Y4Sb3As in Pm-3m by PET-OMAD-S (machine-learned potential) → average volume per atom 27.5 Å^3/atom
C$_{2}$HgN$_{2}$S$_{2}$ in P2$_{1}$/c by DFT-r2SCAN → calculated smallest direct gap 2.826 eV
MgHgZnSe$_{3}$ (magnesium mercury zinc selenide) in P3m1, under biaxial strain of -2% in the (11$\bar{2}$0) plane by Hartree-Fock (remark: without LO-TO splitting) → highest phonon wavenumber at q = 0 (without LO–TO splitting) 310 cm^-1
Ca$_{2}$YS$_{3}$ (calcium yttrium sulfide) in P$\bar{3}$m1 by DFT-r2SCAN → intrinsic resistivity at 300 K 35.9 μΩ-cm
tetragonal SrCuO$_{2}$ by DFT-PBEsol → average volume per atom 12.9 Å^3/atom
Zr-V-Al compound Zr$_{2}$VAl$_{3}$ in R$\bar{3}$m by DFT-r2SCAN → average DOS within approximately ±0.2 eV of the Fermi level 0.739 states/eV per atom, spin polarization P close to the Fermi level -1.39 %, highest spin moment of any atom 1.323 Bohr magnetons
Mo3Co2Ni in P-6m2 by SevenNet-0 (machine-learned potential) → average volume per atom 13.3 Å^3/atom
BeZnSe2 in I-42d by DFT-r2SCAN → average volume per atom 19.8 Å^3/atom
Pt-Ag compound Pt$_{2}$Ag$_{3}$ in Immm by DFT-PBEsol → lowest q = 0 optical phonon frequency ν$_{opt}$ (minus sign if imaginary) 52.60 cm^-1
CdZn3S4 in Amm2 by DFT-PBEsol → E$_{form}$ -0.76 eV/atom
NaAlSeS in C2 by MVS → electron band mass 0.30 m_0
NiAlGe (nickel aluminum germanide) in F$\bar{4}$3m by optPBE-vdW → average DOS within approximately ±0.2 eV of the Fermi level 0.357 states/eV per atom, Fermi-surface average of v$_{F}$ 8.671 10⁵ m/s, unscreened plasma energy averaged over polarisation directions 7.015 eV, bulk resistivity × MFP, directional mean 9.159 10⁻¹⁶ Ω m²
AgCuCdSiSe4 in I-4, +2.4% uniaxial strain along [110] by DFT-HSE06 → lowest q = 0 optical phonon frequency ν$_{opt}$ (minus sign if imaginary) 38.94 cm^-1
MgVPO$_{2}$F$_{8}$ in Cm by PET-OMat-S+D3(BJ) (machine-learned potential) (remark: without LO-TO splitting) → highest phonon wavenumber at q = 0 (without LO–TO splitting) 1294 cm^-1
CSi7 in Amm2 by MS2 → average DOS within approximately ±0.2 eV of the Fermi level 0.043 states/eV per atom
MgAl$_{2}$Se$_{4}$ (magnesium aluminum selenide) in I$\bar{4}$ by DFT-HSE06 → calculated smallest direct gap 3.712 eV, polycrystalline shear modulus in the Voigt-Reuss-Hill approximation 20.56 GPa, VRH-averaged elastic modulus E 51.92 GPa, C$_{11}$ 53.78 GPa, C$_{12}$ 22.95 GPa, C$_{13}$ 30.60 GPa